First-principles data

formula & symmetry & system & theory & remark & result \\
\hline
Nb7Pt & I4/mmm & on the lattice of V7Pt & MS1 & - & D(E) averaged from about 0.2 eV below to about 0.2 eV above E$_{F}$ 0.616 states/eV per atom \\
In$_{3}$AlPAs$_{3}$ & Pmm2 & at 2 GPa & PBEsol & without LO-TO splitting & highest Γ-point phonon frequency 398 cm-1 \\
GaAl$_{3}$N$_{3}$As & Amm2 & cell parameters taken from GaAl$_{3}$N$_{3}$P & OFR2 & - & D(E) averaged from about 0.2 eV below to about 0.2 eV above E$_{F}$ 0.076 states/eV per atom \\
ZrOTe & P4/nmm & - & MN15 & - & mean atomic volume 19.8 Å3/atom \\
SnGe$_{9}$ & R3m & - & LAK & doubtful: it includes the strain energy of another functional's geometry & E$_{form}$ 0.05 eV per atom \\
Sn6SSe4Te & P3m1 & - & PET-OMat-S (machine-learned potential) & - & mean atomic volume 28.3 Å3/atom \\
ZrSeS4 & P2/m & - & optB88-vdW & - & mean atomic volume 22.3 Å3/atom \\
K$_{4}$ZnSb$_{2}$ & R-3m & - & DD-RSH-CAM & - & computed minimum vertical band gap 1.884 eV \\
CsRbScInO$_{4}$ & P2/m & - & r2SCAN & - & static ε$_{r}$ 18.4 \\
Sn2CdS2Se & P3m1 & - & PBEsol & - & mean atomic volume 23.3 Å3/atom \\
ReMo$_{2}$S$_{3}$Se$_{2}$Te & Cm & - & LDA & - & E$_{form}$ -0.64 eV per atom \\
Fe$_{3}$CoB$_{2}$ & Fmm2 & - & PBEsol & - & D(E) averaged from about 0.4 eV below to about 0.4 eV above E$_{F}$ 0.824 states/eV per atom; spin polarisation in the vicinity of the Fermi level -11.55 %; polycrystalline shear modulus in the Voigt-Reuss-Hill approximation 155.2 GPa; Hill-averaged Young's modulus 391.6 GPa; highest Γ-point phonon frequency of the simulation cell 581.4 cm-1; highest spin magnetic moment among all atomic sites 1.830 μB \\